Calculated properties

Within r2SCAN+rVV10, Ir/Ir(111), single adatom at an A-type step with alternating Ir and Ge edge atoms (remark: this method missed its lab check on metal adatoms; the adatom is metastable, as it's lower once it enters or rearranges the surface; the added element's arrangement is assumed) is found to have an adsorption energy at the base of the step, with respect to an isolated atom (negative means binding) of -6.849 eV.
Within r2SCAN+rVV10, Rh/Rh(111), single adatom at an A-type step with alternating Rh and Ta edge atoms (remark: this method missed its lab check on metal adatoms; the slab's magnetism may be an artefact; the added element's arrangement is assumed) is found to have an adsorption energy at the base of the step, with respect to an isolated atom (negative means binding) of -5.839 eV.
an isolated Pt adatom at a close-packed step edge of Cu(100) was studied in DFT-PBEsol (remark: the same calculation in r2SCAN+rVV10 missed its lab check on metal adatoms), where its adsorption energy at the base of the step, with respect to an isolated atom (negative means binding) equals -6.127 eV.
Within r2SCAN+rVV10, a single Mo adatom at a B step (with a triangular microfacet) of Pt(111) (remark: this method missed its lab check on metal adatoms; the adatom is metastable, as it's lower once it enters or rearranges the surface; the slab's magnetism may be an artefact) is found to have an adsorption energy at the base of the step, with respect to an isolated atom (negative means binding) of -5.440 eV.